Calculated properties

triclinic VN2F4 (P-1) by r²SCAN+D3(BJ) → shear modulus (Hill average) 7.27 GPa, Young's modulus (Hill average) 18.73 GPa, largest spin moment on one atom 0.830 μB, Poisson's ratio (Hill average) 0.288
rhombohedral V2S3 (R-3c), at 4 GPa by HISS → volume 14.5 Å³/atom
rhombohedral BaRh2Sn (R-3m), +1.5% uniaxial strain along [0001] by DFT-PBEsol (remark: without LO-TO splitting) → highest zone-center phonon 219 cm-1
orthorhombic Ta2ZrMoP4 (Pmm2) by MACE-MPA-0 (machine-learned potential) → bulk modulus 178 GPa
rhombohedral AlLaAg2 (R-3m) by DFT-r2SCAN → calculated band gap 0.00 eV
trigonal Fe2CoIr6 (P-31m), +4.5% biaxial strain in the (0001) plane, other dimensions held by DFT-PBEsol → mean distance to the nearest neighbour 2.612 Å, shortest distance from Ir to its first shell of neighbours 2.611 Å, longest distance from Ir to its first shell of neighbours 2.794 Å
In4SbP3 (Pm-3m), on the lattice of In4SbAs3 by DFT-r2SCAN → mean distance to the nearest neighbour 2.900 Å, mean distance from the P site to its 6 nearest neighbours 2.900 Å
trigonal CsHgInBr6 (P312) by PET-MAD-S 1.6 (machine-learned potential) → lowest optical phonon at the zone centre (negative if imaginary) 25.66 cm⁻¹